Computed values

crystal & symmetry & theory & result \\
\hline
dhcp Pd & - & DFT (r2SCAN) & DOS within ~0.2 eV of E$_{F}$ 2.108 states/eV per atom; Fermi velocity averaged over the Fermi surface 2.387 10⁵ m/s \\
Cu$_{3}$Se$_{2}$ & R32, no. 155 & DFT (LDA) & DOS within ~0.2 eV of E$_{F}$ 0.859 states/eV per atom \\
Ti$_{3}$VCrN$_{5}$ & R3m, no. 160 & MGGAC & DOS within ~0.2 eV of E$_{F}$ 0.418 states/eV per atom; spin polarization near E$_{F}$ 1.73 %; largest single-site spin moment (m$_{max}$) 2.487 μ_B \\
Cu3Au-type Mn$_{3}$Ge & - & DFT-PBEsol & DOS within ~0.2 eV of E$_{F}$ 1.125 states/eV per atom; Fermi velocity averaged over the Fermi surface 1.858 10⁵ m/s; spin polarization near E$_{F}$ 62.01 %; G$_{VRH}$ 68.27 GPa; aggregate Young's modulus Y (VRH) 185.3 GPa; c$_{11}$ 245.1 GPa \\